1. amorphous InGaZnO$_{4}$ cooled from the melt at 3 K/ps, O atom (bonded to 2 Ga and 1 Zn at 1.82 to 1.95 Å), defect-free, quenched sample 7: LAK on r²SCAN geometries (remark: such values missed their lab check; a learned potential made the glass) quadrupole coupling C_Q of ¹⁷O 4.39 MHz